crystal & space group & system & method & remark & result \\
\hline
scotlandite (lead(II) sulfite) & - & strained +3.6% in shear between [010] and [100] & LAK & - & direction-averaged hole mass m$_{h}$ (harmonic mean) 2.695 m₀; strain energy 1.806 meV/atom; shear stress σ$_{s}$ 1.077 GPa \\
NiTiO3 & R32 & -1.5% biaxial strain in the (0001) plane & GGA-PBEsol & not the ground state; doubtful: the gap is so narrow that the bands may be inverted & direction-averaged hole mass m$_{h}$ (harmonic mean) 3.676 m₀ \\
MgHgZn2TeSe3 & Cm & - & GGA-PBEsol & - & direction-averaged hole mass m$_{h}$ (harmonic mean) 0.202 m₀ \\
C$_{12}$H$_{4}$F$_{4}$Br$_{2}$O$_{2}$ & P$\bar{1}$ & - & r²SCAN+D3(BJ) & - & direction-averaged hole mass m$_{h}$ (harmonic mean) 2.401 m₀; Hill-averaged shear modulus G$_{H}$ 4.04 GPa; Young's modulus E in the Hill approximation 10.75 GPa; Poisson's ratio ν$_{H}$ in the Hill approximation 0.330 \\
SrMg$_{2}$O$_{3}$ & Immm & - & GGA-PBEsol & - & direction-averaged hole mass m$_{h}$ (harmonic mean) 0.856 m₀ \\
RbIrS$_{2}$ & P6$_{3}$/mmc & - & WC & - & direction-averaged hole mass m$_{h}$ (harmonic mean) 0.890 m₀ \\
BSiSbN$_{4}$ & R3 & - & rVV10 & - & direction-averaged hole mass m$_{h}$ (harmonic mean) 1.546 m₀ \\
YIn3Ge4O14 & R-3m & - & GGA-PBEsol & - & direction-averaged hole mass m$_{h}$ (harmonic mean) 1.422 m₀ \\
silver metasilicate & P2$_{1}$2$_{1}$2$_{1}$ & +1.6% [010] uniaxial strain & GGA-PBEsol & - & direction-averaged hole mass m$_{h}$ (harmonic mean) 1.684 m₀; strain energy 0.286 meV/atom; σ (uniaxial, tension positive) 0.579 GPa \\
C8H5BrN2O6 & P-1 & - & v2-sregTM & doubtful & direction-averaged hole mass m$_{h}$ (harmonic mean) 5.694 m₀ \\
chalcopyrite silver gallium telluride & - & (001)-plane biaxial strain: +1.5%, cell clamped out of plane & MS-PBEl & - & direction-averaged hole mass m$_{h}$ (harmonic mean) 0.108 m₀ \\
NaBaTiBiO6 & F-43m & - & DFT-LDA & doubtful & direction-averaged hole mass m$_{h}$ (harmonic mean) 1.271 m₀ \\
PbInAlF$_{6}$ & P312 & - & vdW-DF-C09 & - & direction-averaged hole mass m$_{h}$ (harmonic mean) 1.566 m₀ \\
Cu6V2S4TeSe3 & Cm & +1% biaxial strain in the (001) plane, other dimensions held & GGA-PBEsol & - & direction-averaged hole mass m$_{h}$ (harmonic mean) 0.534 m₀; strain energy 1.083 meV/atom; half-trace of the in-plane stress tensor (compression negative) 0.963 GPa \\
Ca$_{4}$Ti$_{3}$O$_{10}$ & I4/mmm & - & SCAN & - & direction-averaged hole mass m$_{h}$ (harmonic mean) 1.299 m₀ \\
NaLiBeGeSe4 & I-4 & +1% uniaxial strain along [001] & GGA-PBEsol & - & direction-averaged hole mass m$_{h}$ (harmonic mean) 0.641 m₀; strain energy 0.079 meV/atom; σ (uniaxial, tension positive) 0.128 GPa \\
Sr$_{6}$As$_{3}$P & Cm & - & GGA-PBEsol & - & direction-averaged hole mass m$_{h}$ (harmonic mean) 0.283 m₀ \\
C$_{2}$H$_{8}$IN & C2/m & - & rVV10 & doubtful & direction-averaged hole mass m$_{h}$ (harmonic mean) 1.686 m₀ \\
K$_{2}$PdH$_{3}$Cl & Amm2 & - & DFT-LDA & doubtful & direction-averaged hole mass m$_{h}$ (harmonic mean) 0.711 m₀ \\
Al$_{4}$GaP$_{5}$ & I$\bar{4}$ & - & PBEsol+D3 & - & direction-averaged hole mass m$_{h}$ (harmonic mean) 0.313 m₀ \\
YScO4 & Cm & +1% biaxial strain in the (001) plane & r2SCAN meta-GGA & - & direction-averaged hole mass m$_{h}$ (harmonic mean) 1.853 m₀; strain energy 1.728 meV/atom; half-trace of the in-plane stress tensor (compression negative) 2.580 GPa \\
ZrMo2O8 & P-3m1 & at 1.5 GPa & SCAN+rVV10 & - & direction-averaged hole mass m$_{h}$ (harmonic mean) 2.303 m₀ \\
NaCuZrSe$_{3}$ & Cmcm & - & r2SCAN meta-GGA & doubtful & direction-averaged hole mass m$_{h}$ (harmonic mean) 0.406 m₀ \\
Cd$_{2}$InSbO$_{6}$ & R3 & +1.5% [0001] uniaxial strain & GGA-PBEsol & - & direction-averaged hole mass m$_{h}$ (harmonic mean) 2.075 m₀; strain energy 1.017 meV/atom; σ (uniaxial, tension positive) 1.961 GPa \\
sodium hexafluorotantalate & R$\bar{3}$m & - & GGA-PBEsol & doubtful & direction-averaged hole mass m$_{h}$ (harmonic mean) 5.250 m₀ \\
rutile SnO2 & P42/mnm & -2.25% biaxial strain in the (100) plane & GGA-PBEsol & - & direction-averaged hole mass m$_{h}$ (harmonic mean) 2.045 m₀; strain energy 10.20 meV/atom; half-trace of the in-plane stress tensor (compression negative) -5.757 GPa \\
Bi$_{4}$S$_{3}$Te$_{3}$ & Cm & (0001)-plane biaxial strain: +3%, cell clamped out of plane & rev-vdW-DF2 & doubtful: it relaxed to a cell whose proportions differ from the given one's by over 8% & direction-averaged hole mass m$_{h}$ (harmonic mean) 0.382 m₀; strain energy 15.94 meV/atom; half-trace of the in-plane stress tensor (compression negative) 2.681 GPa \\
C$_{16}$H$_{11}$ITe & P1 & - & rVV10 & doubtful & direction-averaged hole mass m$_{h}$ (harmonic mean) 3.579 m₀ \\
CdI2-type hafnium disulphide & - & +1% [0001] uniaxial strain & r2SCAN meta-GGA & - & direction-averaged hole mass m$_{h}$ (harmonic mean) 0.354 m₀ \\
C3H5N9 & P-1 & +2% biaxial strain in the (001) plane, other dimensions held & rVV10 & doubtful & direction-averaged hole mass m$_{h}$ (harmonic mean) 5.607 m₀ \\
BaBiLiSSe$_{2}$ & Cmcm & - & GGA-PBEsol & - & direction-averaged hole mass m$_{h}$ (harmonic mean) 0.332 m₀ \\
Al$_{6}$N$_{2}$P$_{3}$As & P3m1 & - & AK13 & - & direction-averaged hole mass m$_{h}$ (harmonic mean) 0.427 m₀ \\